monoclinic hafnia (P21/c, no. 14), Sn-on-Hf substitution next to a C-on-O substitution, lowest-energy configuration for each charge state by DD-r2SCAN (remark: not checked against measurements) → defect relaxation volume in charge state +4 at E_F = E_VBM 10.8 Å3, relaxation volume ΔV_rel of the +4 charge state, Fermi energy at the conduction band edge 15.8 Å3, strain derivative of the defect formation energy, dE_f/dε, for biaxial tension in the (001) plane, q = +4, E_F at the VBM -103 meV/%, strain sensitivity of the charged-state formation energy at the VBM, q = +4, uniaxial tensile stress along [100], signed per unit tensile strain 95 meV/%
subsurface interstitial O under the Sc-terminated ScSi(010) surface, axes c < a < b, 1.7 O atoms/nm², most stable site up to 2.15 Å deep by rev-vdW-DF2 (remark: run without spin, though it may be magnetic) → O vib. freq. (fixed host, min. of 3 modes) 317 cm-1, frequency ν of the second stiffest of the three localized O modes with the host held fixed 466 cm-1, vibrational wavenumber of O in the frozen host (highest of its three modes) 582 cm-1
V_O with added H near the a-ZrO2/a-SiO2 interface, 1.2 Å from interface 1 on the amorphous ZrO2 side by HISS (remark: one site in one model; the defect moves or rebonds away from this site; a lower structure may be missing; the passivant doesn't stay bonded at the defect; includes a wider rearrangement of the stack; not checked against measurements) → detachment energy of hydrogen as a free atom, with the charge state staying at +2 0.85 eV
ordered GeSe0.75S0.25 (P-1, no. 2), Au interstitial, chemically ordered alloy by DFT-HSE06 (remark: a lower state may be missing; a further charge may be stable; this method missed its lab check) → highest stable charge state 1 e, q_min (lowest stable charge state) 0.00 e
hexagonal La2O3(0001) hydroxylated to 10.0 OH groups/nm², C atom (in C8H20N2OTa; bonded to N and 3 C) of the adsorbed product of the step O-Ta(NtBu)(NEt2)2* + H2O → O-Ta(NtBu)(NEt2)(OH)* + HNEt2 (earlier: Ta(NtBu)(NEt2)3 binds at O-H and loses NEt2 as HNEt2), at a coverage of 0.83/nm² by PBEsol ΔSCF on r2SCAN+rVV10 geometries (remark: not checked against measurements; one of several forms of this termination; the surface is metastable, as it has a lower form; the product may have lower forms; a little less sure, as it converged slowly) → core-level C 1s binding-energy shift (relative to C bonded to N and 3 C in gaseous Ta(NtBu)(NEt2)3) -1.37 eV
MoN (molybdenum mononitride) (Pnma, no. 62), B(i) diffusion, at the energy minimum B displaces one N atom and sits on its lattice site by DFT-r2SCAN (remark: not checked against measurements) → activation energy for migration in the (100) plane neglecting zero-point energy 1.23 eV, ZPE-corrected diffusion barrier in the (100) plane 1.20 eV
Sc,Cl-codoped polar orthorhombic ZrO2 (Pca2₁) with Sc on 6.25% of cation sites and Cl on 3.12% of anion sites, stress-free, Zr30Sc2O62Cl2 SQS supercell, one configuration by r2SCAN+rVV10 (remark: not checked against measurements) → mean electronic dielectric constant 5.09
MoP (P-6m2), interstitial O, under 1 bar each of H2O and H2, if no compound forms by RPBE on rescaled r2SCAN geometries (remark: not checked against measurements) → log10 of the equilibrium concentration of dissolved O in atoms per host atom at 100 °C -42.7, log10 of the equilibrium concentration of dissolved O in atoms per host atom at 400 °C -24.8, log10 of the equilibrium concentration of dissolved O in atoms per host atom at 800 °C -16.3
decomposition of adsorbed Ti(cyclo[CCHCHCHCHCH]) to an adsorbed titanium atom and adsorbed cyclo[CCHCHCHCHCH] on the Ti5Si3(0001) surface terminated by both silicon and titanium by harmonic transition-state theory on rev-vdW-DF2 (remark: this method missed its lab check on barriers; the program warned about an electronic state; no saddle, and the path may rise further) → log10 of the forward rate constant in s⁻¹ at 200 °C 2.5, log10 of the forward rate constant in s⁻¹ at 300 °C 4.4, log10 of the forward rate constant in s⁻¹ at 400 °C 5.8, common logarithm of the rate constant of the back reaction in s⁻¹ per site, at 300 °C and unit coverages 7.7
surface Al–N(CH3)2 bond scission, Al(N(CH3)2)3Br* → Al(N(CH3)2)2Br* + N(CH3)2*, on the Al-terminated (110) surface of D023 ZrAl3 by optB88-vdW//rev-vdW-DF2 (remark: the same calculation in rev-vdW-DF2 missed its lab check) → activation barrier relative to the adsorbed reactant 0.37 eV
adsorbed H2 on Al3Sc(111) (mixed Al/Sc termination, Cl precoverage 8.6 nm⁻²), surface cell area 1.16 nm² by rev-vdW-DF2 → intra-adsorbate H–H bond length 0.75 angstrom
3C-silicon carbide (F-43m, no. 216), interstitial vanadium diffusion, path: the lowest for long-range travel, charge +2 by DFT-r2SCAN (remark: a change of spin could lower the barrier; a rival form or path lies close; not checked against measurements) → lowest principal value of the elastic dipole difference, saddle point minus orientation-averaged ground state (positive = expansive) -12.9 eV, ΔP_2 (ΔP_1 ≤ ΔP_2 ≤ ΔP_3), principal values of the saddle-point elastic dipole minus the orientation-averaged ground-state dipole, positive = expansive 3.3 eV, maximum eigenvalue of the elastic dipole difference P_saddle − ⟨P_gs⟩, with ⟨ ⟩ the average over orientations (positive = expansive) 19.7 eV